According to HSE, BeAg2SnTe4 in I-42m has a shear modulus (Hill average) of 18.08 GPa, a Young's modulus (Hill average) of 47.77 GPa, an elastic constant C11 of 58.12 GPa, an elastic constant C12 of 38.39 GPa, an elastic constant C13 of 35.65 GPa and an elastic constant C33 of 64.31 GPa.

According to PET-MAD-S 1.6 (machine-learned potential), BaSr2Pb3SeS5 in Cm has a shear modulus (Hill average) of 28.94 GPa, a Young's modulus (Hill average) of 72.51 GPa, a highest zone-centre vibration of the computed cell of 231.1 cm⁻¹, an energy of mixing from BaSr2Pb3S6 and BaSr2Pb3Se6 in the C2/m structure of 3.511 meV/atom, a Poisson's ratio (Hill average) of 0.253 and a longitudinal speed of sound in a polycrystal of 3.930 km/s.

According to N12, Ga4B2As3Sb3 in P3m1 has a shear modulus (Hill average) of 40.53 GPa, a Young's modulus (Hill average) of 100.8 GPa, an elastic constant C11 of 111.9 GPa, an elastic constant C12 of 38.44 GPa, an elastic constant C13 of 33.29 GPa and an elastic constant C33 of 163.1 GPa.

At the PET-MAD-S 1.6 (machine-learned potential) level, In5AlAs3Sb3 in P3m1 shows a shear modulus (Hill average) of 22.75 GPa, a Young's modulus (Hill average) of 59.22 GPa, an elastic constant C11 of 84.05 GPa, an elastic constant C12 of 33.74 GPa, an elastic constant C13 of 29.55 GPa and an elastic constant C33 of 93.55 GPa.

According to MACE-MPA-0 (machine-learned potential), cubic perovskite BaSiO3 has a shear modulus (Hill average) of 100.8 GPa, a Young's modulus (Hill average) of 254.9 GPa, an elastic constant C11 of 226.0 GPa, an elastic constant C12 of 157.0 GPa, an elastic constant C44 of 199.1 GPa and a Poisson's ratio (Hill average) of 0.264.

According to GGA-PBEsol, K5AuI4 in I4/mmm has a shear modulus (Hill average) of 5.97 GPa, a Young's modulus (Hill average) of 15.41 GPa, an elastic constant C11 of 19.98 GPa, an elastic constant C12 of 13.39 GPa and an elastic constant C13 of 3.32 GPa.

According to PET-OMAD-S (machine-learned potential), LaRhAl5 in P4/mmm has a shear modulus (Hill average) of 57.58 GPa, a Young's modulus (Hill average) of 142.0 GPa, an elastic constant C11 of 166.5 GPa, an elastic constant C12 of 43.24 GPa, an elastic constant C13 of 49.45 GPa and an elastic constant C33 of 180.9 GPa.

According to PET-OMAD-S (machine-learned potential), TaWTi2C4 in R3m has a shear modulus (Hill average) of 162.2 GPa, a Young's modulus (Hill average) of 407.5 GPa, an elastic constant C11 of 485.6 GPa, an elastic constant C12 of 152.8 GPa, an elastic constant C13 of 195.5 GPa and an elastic constant C33 of 445.6 GPa.